Calculated properties

[r2SCAN] V2Ag6C in R-3m: ΔEf = -0.11 eV/atom
[r2SCAN] rhombohedral calcium molybdenum oxide Ca3MoO6 in R3: ΔEf = -2.91 eV/atom
[r2SCAN] trigonal intermetallic Pt2In3 in P-3m1: ΔEf = -0.57 eV/atom
[r2SCAN+rVV10] cubic Sr3GeO5 in Pa-3: ΔEf = -2.83 eV/atom
[r2SCAN] rhombohedral silver aluminum oxide AgAl15O24 in R3: ΔEf = -3.06 eV/atom
[HSE06] Zn3Be8InTe12 in P1: ΔEf = -0.46 eV/atom
[r2SCANh] PtGa15RhSn7O40 in P1: ΔEf = -1.82 eV/atom
[r2SCANh] tetragonal TlAg16Ga7B8O32 in I-4: ΔEf = -1.40 eV/atom
[HSE06] monoclinic cesium copper tantalum sulfide CsCu2TaS4 in C2/m: ΔEf = -0.89 eV/atom
[r2SCAN] Ba2Ag2O5 in Pbam: ΔEf = -1.42 eV/atom
[r2SCAN+rVV10] monoclinic Ag16Cd7TcSi8Te8Se24 in Cm: ΔEf = -0.30 eV/atom
[r2SCAN] cubic magnesium zinc oxide MgZnO2 in Fd-3m: ΔEf = -2.27 eV/atom
[r2SCAN] skutterudite EuPt4Ge12: ΔEf = -0.37 eV/atom
[r2SCAN] TiRh4SnBi2 in I4/mmm: ΔEf = -0.32 eV/atom
[r2SCAN+rVV10] monoclinic niobium molybdenum oxide NbMo3O11 in Cm: ΔEf = -2.28 eV/atom
[r2SCAN+D4] 4Hb-tantalum(IV) selenide in P63/mmc: ΔEf = -0.94 eV/atom
[r2SCANh] triclinic rubidium hafnium titanium oxide Rb32HfTi7O32 in P1: ΔEf = -2.22 eV/atom
[r2SCAN+rVV10] monoclinic rubidium tin telluride Rb4Sn2Te7 in C2/c: ΔEf = -0.76 eV/atom
[r2SCAN] Sr3Rh8O16 in Pmm2: ΔEf = -1.44 eV/atom
[r2SCAN] monoclinic magnesium zirconium nitride Mg2Zr6N9 in C2/m: ΔEf = -1.71 eV/atom
[r2SCAN] Cu3W2O8 in P-1: ΔEf = -1.64 eV/atom
[r2SCAN] monoclinic bismuth scandium oxide BiScO4 in P2/c: ΔEf = -2.14 eV/atom
[r2SCAN] tetragonal LaRhAsO in P4/nmm: ΔEf = -2.17 eV/atom
[r2SCAN] orthorhombic yttrium zinc gallium oxide Y2ZnGa2O7 in Pnnm: ΔEf = -2.75 eV/atom